crystal, system, functional, remark, quadrupole coupling C_Q of ¹⁷O [MHz], field-gradient asymmetry η
InGaZnO4 in the amorphous phase, "O atom (bonded to 3 Ga at 1.78 to 1.92 Å), non-defective cell, melt-quench realization 3", DFT (r2SCAN), such values missed their lab check; a learned potential made the glass, 5.02, 0.29